Crystal	Space group	System	Method	Result	measured
Co3Ir3MoW	P-6m2	-	r²SCAN	lattice constant a 5.365 Å; lattice constant c 4.257 Å	-
monoclinic SrPdF$_{5}$	C2/c	-	GGA-PBEsol	lattice constant a 9.512 Å; lattice constant b 6.511 Å; lattice constant c 8.407 Å; β of the conventional cell 116.3 °	-
monoclinic Cd$_{3}$SeTe$_{2}$	Cc	I atom occupying a Se lattice site (I$_{Se}$), 1 of 6 replaced	r²SCAN	lattice constant a 7.939 Å; lattice constant b 13.74 Å; lattice constant c 7.925 Å; mean distance from the doped site to its 4 nearest neighbours 3.079 Å; change in volume per atom 2.992 %	-
L10 AuCu	-	Mo atom occupying a Cu lattice site (Mo$_{Cu}$), 1 of 16 replaced	r²SCAN	lattice constant a 2.900 Å; lattice constant c 3.496 Å; mean distance from the doped site to its 12 nearest neighbours 2.775 Å; change in volume per atom 1.217 %	-
cubic MgYHgTl	F$\bar{4}$3m	-	GGA-PBEsol	lattice constant a 7.196 Å; density 9.238 g/cm³; mean distance to the nearest neighbour 3.116 Å; shortest distance between two atoms 3.116 Å	-
trigonal Cu$_{2}$Al$_{3}$	P$\bar{3}$m1	Zn atom occupying an Al lattice site (Zn$_{Al}$) (6-fold site), 1 of 18 replaced	r²SCAN	lattice constant a 4.102 Å; lattice constant c 4.980 Å; mean distance from the doped site to its 6 nearest neighbours 2.503 Å; change in volume per atom -0.146 %	-
orthorhombic Pt$_{6}$Pd$_{5}$Ga	Immm	-	r²SCAN	lattice constant a 3.896 Å; lattice constant b 7.875 Å; lattice constant c 11.75 Å; density 16.32 g/cm³; mean distance to the nearest neighbour 2.742 Å; shortest distance between two atoms 2.725 Å	-
hexagonal V$_{4}$InC$_{2}$Sb	P$\bar{6}$m2	Zr atom occupying a vanadium lattice site (Zr$_{V}$) (site 2 of 2), 1 of 16 replaced	r²SCAN	lattice constant a 3.142 Å; lattice constant c 12.90 Å; mean distance from the doped site to its 3 nearest neighbours 2.229 Å; change in volume per atom 2.332 %	-
hexagonal BaMg$_{6}$Zn$_{4}$	P$\bar{6}$m2	-	r²SCAN	lattice constant a 7.818 Å; lattice constant c 4.539 Å	-
orthorhombic Zn$_{3}$Sn$_{2}$O$_{7}$	Cmc2$_{1}$	-	HSE	lattice constant a 18.79 Å; lattice constant b 5.331 Å; lattice constant c 5.312 Å	-
hexagonal Cd$_{2}$ZnS$_{3}$	P6$_{3}$mc	-	r²SCAN	lattice constant a 4.029 Å; lattice constant c 20.00 Å	-
trigonal Ru$_{3}$Ir	P3m1	Pt atom occupying an Ir lattice site (Pt$_{Ir}$) (site 2 of 3), with 11.1% platinum	r²SCAN	lattice constant a 2.718 Å; lattice constant c 25.81 Å; mean distance from the doped site to its 12 nearest neighbours 2.714 Å; change in volume per atom 0.192 %	-
SrYAgSe3	Cmcm	P substituting for Se (5-fold site), 1 in 18	r²SCAN	lattice constant a 4.168 Å; lattice constant b 13.83 Å; lattice constant c 10.74 Å; mean distance from the doped site to its nearest neighbour 2.445 Å; change in volume per atom -0.062 %	-
CaVB4	P6/mmm	Mn substituting for V, 1 in 4	r²SCAN	lattice constant a 3.035 Å; lattice constant c 7.208 Å; mean distance from the doped site to its 12 nearest neighbours 2.308 Å; change in volume per atom -0.903 %	-
1T-titanium disulfide	-	W atom occupying a Ti lattice site (W$_{Ti}$), 1 of 9 replaced	r2SCAN+rVV10	lattice constant a 3.381 Å; lattice constant c 5.769 Å; mean distance from the doped site to its 6 nearest neighbours 2.409 Å; change in volume per atom -1.216 %	-
orthorhombic Ag$_{2}$GeSbS$_{4}$	Pmn2$_{1}$	N atom occupying a S lattice site (N$_{S}$) (site 2 of 3), 1 of 16 replaced	r²SCAN	lattice constant a 9.653 Å; lattice constant b 6.248 Å; lattice constant c 5.971 Å; mean distance from the doped site to its 4 nearest neighbours 2.115 Å; change in volume per atom -0.261 %	-
rhombohedral KNaSr$_{2}$Br$_{6}$	R3	-	GGA-PBEsol	lattice constant a 7.761 Å; lattice constant c 20.42 Å; density 3.351 g/cm³; mean distance to the nearest neighbour 3.014 Å; mean distance from Sr to its 6 nearest neighbours 3.028 Å	-
monoclinic Bi$_{4}$SeS$_{2}$	C2/m	-	rev-vdW-DF2	lattice constant a 7.306 Å; lattice constant b 4.245 Å; lattice constant c 13.37 Å; density 7.981 g/cm³; mean distance to the nearest neighbour 2.906 Å; mean distance from Se to its 3 nearest neighbours 3.082 Å	-
RbKSr2I6	R3	-	HSE	lattice constant a 8.767 Å; lattice constant c 22.48 Å	-
tetragonal W$_{4}$MoO$_{12}$	I4/mmm	vanadium atom occupying a W lattice site, 1 of 8 replaced	r²SCAN	lattice constant a 7.553 Å; lattice constant c 7.214 Å; mean distance from the doped site to its 6 nearest neighbours 1.951 Å; change in volume per atom -1.015 %	-
hexagonal TiCrC	P$\bar{6}$2m	F atom occupying a C lattice site (F$_{C}$) (9-fold site), 1 of 9 replaced	r²SCAN	lattice constant a 5.955 Å; lattice constant c 3.026 Å; mean distance from the doped site to its 9 nearest neighbours 2.434 Å; change in volume per atom 1.613 %	-
C14 NbCo$_{2}$	-	Fe atom occupying a Co lattice site (Fe$_{Co}$) (site 1 of 2), 1 of 24 replaced	r²SCAN	lattice constant a 4.807 Å; lattice constant c 7.877 Å; mean distance from the doped site to its 6 nearest neighbours 2.424 Å; change in volume per atom 0.322 %	-
tetragonal HfInN$_{2}$	P4/nmm	-	r²SCAN	lattice constant a 3.207 Å; lattice constant c 9.475 Å; density 10.95 g/cm³; mean distance to the nearest neighbour 2.270 Å; mean distance from Hf to its 6 nearest neighbours 2.301 Å	-
monoclinic KO$_{3}$I	P2$_{1}$/m	-	GGA-PBEsol	lattice constant a 4.318 Å; lattice constant b 6.370 Å; lattice constant c 7.186 Å; density 3.759 g/cm³; mean distance to the nearest neighbour 2.020 Å; β of the conventional cell 106.9 °	density 3.89 g/cm³ (monoclinic)